| Crystal | Space group | System | Theory | Result |
|---|---|---|---|---|
| Bi2O2Te0.75Se0.25 | I4/mmm | randomly mixed alloy | HSE06 | lowest direct bandgap Eg^dir at the computed k-points 1.83 eV; computed Eg bowing factor -0.58 eV |
| ZrS0.519Te1.481 | P-3m1 | randomly mixed alloy | HSE06 | lowest direct bandgap Eg^dir at the computed k-points 0.99 eV |